PET-OMat-S (machine-learned potential) gives the (110) surface of V-Cr-Mn compound VCr₂Mn₃ in P4/mmm (9.9 Å thick film) a γ_surf of 2.72 J m-2.

r2SCAN predicts that the (110) surface of V3Cr5 in P4/mmm (10.1 Å film) has a γ_surf of 3.32 J m-2.

r2SCAN predicts that elpasolite CrNaRb₂F₆ (110) (8.9 Å thick film) has a γ_surf of 0.54 J m-2.

LDA gives the (010) surface of AgHg₂InS₄ (silver mercury indium sulfide) in Cm (4.1 Å thick film) (remark: doubtful: it includes the strain energy of another functional's geometry) a γ_surf of 0.39 J m-2.

HSE06 predicts that RbO₂F₂ (100) in C2/m (13.3 Å thick film) (remark: doubtful: it includes the strain energy of another functional's geometry) has a γ_surf of -0.08 J m-2.

PET-MAD-S 1.6 (machine-learned potential) predicts that the (100) surface of SrMgZn2F8 in Cmmm (10.1 Å film) has a γ_surf of 0.65 J m-2.

MACE-MPA-0 (machine-learned potential) predicts that Co (112̄0) in P6/mmm (9.7 Å thick film) has a γ_surf of 2.18 J m-2. In experiments on Co (Fm-3m), the mean surface energy is 1.95 J/m² (solid at melting point).

HISS gives the (100) surface of IrF₄ (iridium fluoride) in Fdd2 (14.0 Å thick film) (remark: doubtful: it includes the strain energy of another functional's geometry) a γ_surf of 0.88 J m-2.

r2SCAN predicts that the (101) surface of V-Ir compound VIr₂ in I4₁/amd (11.2 Å thick film) (remark: doubtful: it includes the strain energy of another functional's geometry) has a γ_surf of 3.31 J m-2.

HSE06 predicts that the (100) surface of Pt-Zn-Ga compound Pt₄Zn₃Ga in I4/mmm (4.0 Å thick film) (remark: doubtful: it includes the strain energy of another functional's geometry) has a γ_surf of 1.62 J m-2.

PBEsol predicts that the (0001) surface of Ca₃InN₃ (calcium indium nitride) in P6₃/m (5.0 Å thick film) has a γ_surf of 0.62 J m-2.

PET-OMat-S (machine-learned potential) gives the (110) surface of Rh-In compound Rh₂In₅ in C2/m (11.1 Å thick film) a γ_surf of 0.88 J m-2.

LDA predicts that the (100) surface of Nb-W compound Nb₄W₅ in I4/mmm (9.6 Å thick film) (remark: doubtful: it includes the strain energy of another functional's geometry) has a γ_surf of 4.15 J m-2.

mBEEF gives the (100) surface of La-Ag-Ga compound La₈AgGa₂ in C2/m (18.1 Å thick film) (remark: doubtful: it includes the strain energy of another functional's geometry) a γ_surf of 0.84 J m-2.

LDA gives the (100) surface of RbBaBr3 in Pmmn (12.2 Å film) (remark: doubtful: it includes the strain energy of another functional's geometry) a γ_surf of 0.29 J m-2.

PBEsol gives the (110) surface of Fe-Pt compound Fe₄Pt in I4/m (13.8 Å thick film) a γ_surf of 2.95 J m-2.